Simulation summary

1. Ga3Al3As5Sb (space group P3m1), biaxial ε∥ = +2%, (0001) plane: PET-OMat-S (machine-learned potential) atomic volume 25.4 Å³ per atom
2. ruthenium tetroxide (space group C2/c), at p = 4 GPa: HSE06@PBE calculated minimum direct energy gap 3.579 eV